Calculated properties

Calculations on the Mn_Ge defect in diamond-cubic Ge (μ_tot(q = 0) = 3 μB, μ_tot(q = -1) = 4 μB) with HISS (remark: may be a broken-symmetry spin state; such values missed their lab check) yield a ΔE_rel at q = 0, initial geometry q = -1 of 0.05 eV, a Huang–Rhys S of the final charge state 0 after a vertical transition at the geometry of charge state -1 of 5.2, an accepting-mode phonon energy ħΩ for charge state 0, along the 0/-1 configuration coordinate of 9 meV, a ΔE_rel at q = -1, initial geometry q = 0 of 0.07 eV, a Huang–Rhys S of the final charge state -1 after a vertical transition at the geometry of charge state 0 of 5.2 and an accepting-mode phonon energy ħΩ for charge state -1, along the 0/-1 configuration coordinate of 13 meV.

Calculations on Se on O's site in InGaZnO4 (space group P2/m) (with its cations ordered, on the O site with 2 Ga + 2 Zn neighbours at a mean 2.03 Å, net spin 1 μB at charge +1 and 0 μB at charge 0, in a metastable form at charge 0) with DFT (r2SCAN) (remark: one charge is never the lowest (negative U); such values missed their lab check) yield a ΔE_rel at q = +1, initial geometry q = 0 of 0.55 eV, a Huang–Rhys S of the final charge state +1 after a vertical transition at the geometry of charge state 0 of 16, an accepting-mode phonon energy ħΩ for charge state +1, along the +1/0 configuration coordinate of 24 meV, a ΔE_rel at q = 0, initial geometry q = +1 of 0.62 eV, a Huang–Rhys S of the final charge state 0 after a vertical transition at the geometry of charge state +1 of 18 and an accepting-mode phonon energy ħΩ for charge state 0, along the +1/0 configuration coordinate of 26 meV.